DFT results

Q: What does PET-OMat-S (machine-learned potential) give for Ba₅Mg in C2/m, monoclinic?
A: The G_Hill is 5.91 GPa, the Hill-averaged Young's modulus is 14.43 GPa, the VRH Poisson's ratio is 0.221, the longitudinal sound velocity v_l (polycrystalline) is 2.180 km/s, the S-wave velocity of the polycrystalline material is 1.305 km/s and the θ_D from the mean sound velocity is 111.9 K.

Q: What does HSE06 give for Bi₆O₈Se in R-3, rhombohedral (cell parameters taken from Bi₆O₈S)?
A: The calculated band-gap energy is 2.74 eV.

Q: What does r2SCAN give for Mo₁₅Sn₂Se₁₉ in R-3c, rhombohedral (biaxial ε_∥ = -3%, (0001) plane)?
A: The average volume per atom is 21.7 A^3/atom.

Q: What does PBEsol give for LuGa2Al2 in I4/mmm (+1% biaxial strain in the (001) plane)?
A: The DOS near E_F (about ±0.2 eV) is 0.401 states/eV per atom and the half-trace of the in-plane stress tensor (compression negative) is 1.289 GPa.

Task: estimate the PBEsol result for Pb₂Cd₆S₇Se in P3m1, trigonal.
Answer: formation energy -0.52 eV/atom

Task: estimate the r2SCAN result for Lu₂Ni₄InSi₃ in P-4m2, tetragonal.
Answer: formation energy -0.68 eV/atom

Task: estimate the PBEsol result for Sc₃Se₂S₂ in C2/m, monoclinic (uniaxially strained by -2% along [010]).
Answer: average volume per atom 21.3 A^3/atom

Q: What does r²SCAN+rVV10 give for Zr2S2SeTe in Cm?
A: The crystallographic density D_x is 4.844 g/cm^3, the average nearest-neighbor distance is 2.638 Å, the lattice parameter a is 14.15 Å, the unit-cell parameter b is 3.781 Å, the length of lattice vector c is 6.548 Å and the lattice angle β of the conventional cell is 117.5 °.

Task: estimate the r2SCAN result for Cd₃MgS₂Te₂ in Pmm2, orthorhombic (biaxial ε_∥ = -0.8%, (100) plane).
Answer: CBM effective mass 0.15 m_e

Q: What does HSE06 give for ordered Hf₀.₇₅Ti₀.₂₅O₂ in R-3m, rhombohedral (at 4 GPa)?
A: The calculated band-gap energy is 3.58 eV.

Task: estimate the PBEsol result for NaAuSe in P6₃/mmc, hexagonal (remark: without LO-TO splitting).
Answer: ω_max(Γ) 153 1/cm

Task: estimate the rev-vdW-DF2 result for TiS₂O₆ in P-3m1, trigonal.
Answer: calculated band-gap energy 2.03 eV